First-principles data

Compound & Symmetry & Case & Functional & Remark & Result \\
\hline
ZnHgSeTe & R3m & -4.5% biaxial strain in the (10-10) plane, other dimensions held & Stillinger-Weber (force field) & - & strain energy per atom 51.67 meV atom⁻¹; mean in-plane stress σ∥ (positive = tensile) -7.479 GPa \\
In3Al4P3As4 & R3m, no. 160 & +1.6% (0001) biaxial strain & GFN1-xTB (tight binding) & - & strain energy per atom 3.914 meV atom⁻¹; mean in-plane stress σ∥ (positive = tensile) 1.647 GPa \\
AgI & F-43m & -3% biaxial strain in the (001) plane & GFN1-xTB (tight binding) & - & strain energy per atom 6.222 meV atom⁻¹; mean in-plane stress σ∥ (positive = tensile) -0.921 GPa \\
cubic perovskite BaTiO3 & - & -1.6% (001) biaxial strain & PBE & - & strain energy per atom 7.225 meV atom⁻¹; mean in-plane stress σ∥ (positive = tensile) -5.436 GPa \\
TiMoCN & P3m1, no. 156 & +1% strain along [1-100], no Poisson relaxation & CHGNet 0.3.0 (machine-learned potential) & - & strain energy per atom 0.232 meV atom⁻¹; uniaxial stress σ (positive in tension) 2.483 GPa \\
Zr3Si3N8 & R3 & -1.2% biaxial strain in the (0001) plane & PET-OMAD-S (machine-learned potential) & - & strain energy per atom 2.258 meV atom⁻¹; mean in-plane stress σ∥ (positive = tensile) -3.458 GPa \\
Hf2WTiO8 & Cmm2 & -3.6% uniaxial strain along [001] & PET-OMat-S (machine-learned potential) & - & strain energy per atom 15.24 meV atom⁻¹; uniaxial stress σ (positive in tension) -11.07 GPa \\
VWSi4 & Cmmm & +1% uniaxial strain along [100], other dimensions held & PET-OMAD-S (machine-learned potential) & - & strain energy per atom 1.640 meV atom⁻¹; uniaxial stress σ (positive in tension) 4.003 GPa \\
NbSe2 & - & freestanding sheet, uniaxial strain of +1.5% in the sheet plane, transverse to the shortest primitive vector, no Poisson relaxation & MACE-MPA-0 (machine-learned potential) & - & strain energy per atom 1.777 meV atom⁻¹; uniaxial stress as force per unit width (positive for tension) 1.077 N/m \\
Mo4S3Te5 & Pm & +3% biaxial strain in the (001) plane, other dimensions held & PBE+D3(BJ) & doubtful & strain energy per atom 21.44 meV atom⁻¹ \\
ordered W0.75Mo0.25O3 & Amm2, no. 38 & +2.4% strain along [010], no Poisson relaxation & PBE & - & strain energy per atom 7.402 meV atom⁻¹; uniaxial stress σ (positive in tension) 7.144 GPa \\
ordered Ta0.25Nb0.75Se2 & P2/m, no. 10 & +1.5% (100) biaxial strain & SevenNet-l3i5 (machine-learned potential) & - & strain energy per atom 3.756 meV atom⁻¹; mean in-plane stress σ∥ (positive = tensile) 1.740 GPa \\
rhombohedral perovskite RbGeI3 & - & +3% (10-10) biaxial strain & PET-MAD-S 1.6 (machine-learned potential) & - & strain energy per atom 3.705 meV atom⁻¹; mean in-plane stress σ∥ (positive = tensile) 0.428 GPa \\
zinc-blende ZnS & F-43m, no. 216 & +1.2% shear, axes [001] and [110] & Stillinger-Weber (force field) & - & strain energy per atom 0.210 meV atom⁻¹; shear stress 0.285 GPa \\
Ge2N2O & Cmc21 & +3% uniaxial strain along [010], other dimensions held & PBEsol & - & strain energy per atom 5.048 meV atom⁻¹; uniaxial stress σ (positive in tension) 4.420 GPa \\
Na2NiCoAs2 & P-4m2, no. 115 & (110) biaxial strain, ε∥ = -2.25%, ε⊥ = 0 & PET-OMat-S (machine-learned potential) & - & strain energy per atom 6.040 meV atom⁻¹; mean in-plane stress σ∥ (positive = tensile) -2.572 GPa \\
ordered Cd0.5Zn0.5O & P3m1, no. 156 & +4.5% (0001) biaxial strain & PBE+D4 & - & strain energy per atom 22.29 meV atom⁻¹; mean in-plane stress σ∥ (positive = tensile) 5.308 GPa \\
Na3CuO2 & Ibam, no. 72 & -2.4% (001) biaxial strain & PET-OMat-S (machine-learned potential) & - & strain energy per atom 6.159 meV atom⁻¹; mean in-plane stress σ∥ (positive = tensile) -3.060 GPa \\
Ti5CN4 & C2/m, no. 12 & +2.25% shear, axes [001] and [010] & PET-OMat-S (machine-learned potential) & - & strain energy per atom 2.770 meV atom⁻¹; shear stress 4.037 GPa \\
CaPbF4 & R-3m & +1% biaxial strain in the (0001) plane & PBEsol & - & strain energy per atom 0.611 meV atom⁻¹; mean in-plane stress σ∥ (positive = tensile) 1.038 GPa \\
NdOBr & Cmme & +1.5% uniaxial strain along [100], other dimensions held & MACE-MPA-0 (machine-learned potential) & - & strain energy per atom 2.050 meV atom⁻¹; uniaxial stress σ (positive in tension) 2.083 GPa \\
Pd3Au3Sn2 & Pmm2 & -2.4% biaxial strain in the (001) plane, other dimensions held & PET-OMat-S (machine-learned potential) & - & strain energy per atom 18.53 meV atom⁻¹; mean in-plane stress σ∥ (positive = tensile) -7.347 GPa \\
NaMgAs & P4/nmm, no. 129 & +1.2% (001) biaxial strain & PBE+D3(BJ) & - & strain energy per atom 1.919 meV atom⁻¹; mean in-plane stress σ∥ (positive = tensile) 0.947 GPa \\
alpha-Ge3N4 & - & +1.5% (0001) biaxial strain & PET-MAD-S 1.6 (machine-learned potential) & - & strain energy per atom 6.225 meV atom⁻¹; mean in-plane stress σ∥ (positive = tensile) 5.301 GPa \\